Computed values

| Crystal | System | Functional | Remark | Result |
|---|---|---|---|---|
| low-density amorphous InGaZnO4 (5.24 g/cm³) | In atom (with a share of the trapped electrons; neighbours O at 2.11, 2.12, 2.15 and 2.42 Å; nearest metal Zn at 2.73 Å; 1.71 Å from the defect) at an O vacancy (charge 0; the missing O was bonded to 2 In and 2 Zn; nearest metals In at 1.7 Å, Zn at 1.9 Å, In at 2.1 Å, Zn at 2.1 Å and Ga at 3.4 Å) | HSE06 ΔSCF on r2SCAN geometries | not checked against measurements; a learned potential made the glass | In 3d XPS binding energy shift vs. the mean over In atoms in the defect-free film -0.79 eV |
| amorphous In-Ga-O with In:Ga = 1:1 | In atom (neighbours O at 2.11, 2.19, 2.22, 2.26, 2.28 and 2.44 Å; nearest metal Ga at 3.13 Å), defect-free quenched configuration #4 | r2SCAN ΔSCF | not checked against measurements; a learned potential made the glass | In 3d XPS binding energy shift vs. the mean over In atoms in the defect-free film 0.51 eV |
| amorphous In-Ga-Zn oxide (In:Ga:Zn = 4:1:1) | nearest metal to an H on metal at an O vacancy holding one H (charge -1; with two electrons trapped on metals) | HSE06 ΔSCF on r2SCAN geometries | not checked against measurements; a learned potential made the glass; without the cell's charged background, about 0.2 eV higher per unit of positive charge; most sites may ionize in a larger cell; some sites include a lasting rearrangement of the glass; most sites are probably less stable than at charge +1 | avg. ΔBE(In 3d) (4 In sites, vs. mean In BE of the defect-free film) 0.01 eV; minimum In 3d core-level shift (CLS) across 4 In sites, referenced to the mean In binding energy in the defect-free film -0.25 eV; Eb(In 3d, highest of 4 In sites) − Eb(In 3d, defect-free film mean) 0.23 eV |
| amorphous oxide with a metal composition of In:Ga:Zn = 1:3:2 | In atom (with a share of the trapped electrons; neighbours O at 2.05, 2.23, 2.37 and 2.63 Å; nearest metal In at 2.90 Å; 1.44 Å from the defect) at an O vacancy holding one H (charge -1; as H on metal; the missing O was bonded to 2 In and 1 Ga; nearest metals In at 1.4 Å, In at 1.8 Å, Ga at 2.3 Å, Zn at 3.4 Å and Zn at 3.4 Å) | LAK ΔSCF on r2SCAN geometries | not checked against measurements; a learned potential made the glass; metals trap two of the electrons, and in HSE06 such forms are almost never as stable as charge +1; without the cell's charged background, about 0.2 eV higher per unit of positive charge | In 3d XPS binding energy shift vs. the mean over In atoms in the defect-free film -0.34 eV |
| amorphous oxide with a metal composition of In:Ga:Zn = 10:1:1 | In atom (neighbours O at 2.05, 2.15, 2.16 and 2.18 Å; H at 1.84 Å; nearest metal In at 3.21 Å; 1.84 Å from the defect) at interstitial H (charge -1; as H on metal; nearest metals In at 1.8 Å, In at 1.9 Å, Ga at 3.1 Å, Ga at 3.3 Å and In at 3.3 Å) | HSE06 ΔSCF on r2SCAN geometries | not checked against measurements; a learned potential made the glass; usually not the lowest form at this charge; includes a lasting rearrangement of the glass; without the cell's charged background, about 0.2 eV higher per unit of positive charge | In 3d XPS binding energy shift vs. the mean over In atoms in the defect-free film -0.17 eV |
| amorphous In-Ga-Zn oxide (In:Ga:Zn = 2:1:2) | In atom (neighbours O at 2.11, 2.18, 2.18, 2.39, 2.40 and 2.44 Å; nearest metal Zn at 3.06 Å; 2.57 Å from the defect) at an O vacancy (charge +2; the missing O was bonded to 2 In, 1 Ga and 1 Zn; nearest metals Ga at 2.1 Å, Zn at 2.4 Å, In at 2.4 Å, In at 2.6 Å and Ga at 3.2 Å) | LAK ΔSCF on r2SCAN geometries | not checked against measurements; a learned potential made the glass; without the cell's charged background, about 0.2 eV higher per unit of positive charge | In 3d XPS binding energy shift vs. the mean over In atoms in the defect-free film 0.84 eV |
| amorphous In-Ga oxide (In:Ga = 3:1) | In atom (with a share of the trapped electrons; neighbours O at 2.19, 2.20, 2.25, 2.27 and 2.29 Å; nearest metal In at 3.04 Å; 1.97 Å from the defect) at an O vacancy (charge 0; the missing O was bonded to 3 In; nearest metals In at 1.7 Å, In at 2.0 Å, In at 2.1 Å, In at 3.7 Å and In at 3.7 Å) | HSE06 ΔSCF on r2SCAN geometries | not checked against measurements; a learned potential made the glass; the structure isn't a minimum in HSE06; it may ionize in a larger cell | In 3d XPS binding energy shift vs. the mean over In atoms in the defect-free film -0.42 eV |
| cubic indium oxide | Zn at the In position (ZnIn), charge -1, on the In site with 6 O at 2.18 Å, atom: In with 6 O at 2.14 to 2.24 Å, 3.3 Å from the defect | PBEsol ΔSCF on r2SCAN geometries | such values missed their lab check, which had only other elements | In 3d binding energy shift with respect to the corresponding site in the pristine bulk -0.42 eV; In 3d BE shift referenced to the mean over In sites in the pristine host -0.40 eV |